With PBEsol, we obtain for the As(S) defect (site 1 of 2) in rhombohedral Cd7 S4 Se3 (R3) (1/8 substitution) (remark: doubtful: the moment doesn't fit the electron count, so bands are partly filled on this k-mesh) a theoretical energy gap between occupied and unoccupied states of 0.000 eV.